Within mBEEF, Co4HfIn4Ni4Zr3 [P-43m, cubic] (remark: doubtful: it includes the strain energy of another functional's geometry) is found to have an E_f of -0.49 eV per atom. Br6CoRh [R-3, rhombohedral] was studied in r2SCAN, where its E_f equals -0.56 eV per atom.